compound; case; functional; remark; result
gaseous Sb(OMe); name: methoxoantimony; binary-encounter-Bethe (BEB) theory on Hartree-Fock orbitals with an ωB97M-V threshold; not checked against measurements; "maximum total electron-impact ionization cross section 8.84 Å²; electron energy E_max at peak ionization cross section 67 eV"
gaseous TeMe(NCO); name: (isocyanato)(methyl)tellurium; binary-encounter-Bethe (BEB) theory on Hartree-Fock orbitals with an ωB97M-V threshold; not checked against measurements; "maximum total electron-impact ionization cross section 11.6 Å²; electron energy E_max at peak ionization cross section 73 eV"
gaseous Co(tBu-dad); name: (1,4-di-tert-butyl-1,4-diazabutadiene)cobalt; binary-encounter-Bethe (BEB) theory on Hartree-Fock orbitals with an ωB97M-V threshold; "not checked against measurements; its ionization threshold is unsure; Hartree-Fock's electronic state may differ from DFT's; a ground state's spin is unsure"; "maximum total electron-impact ionization cross section 31.3 Å²; electron energy E_max at peak ionization cross section 78 eV"
gaseous iPr-amd; name: the neutral radical of the N,N'-diisopropylacetamidinato ligand; binary-encounter-Bethe (BEB) theory on Hartree-Fock orbitals with an ωB97M-V threshold; -; maximum total electron-impact ionization cross section 23.5 Å²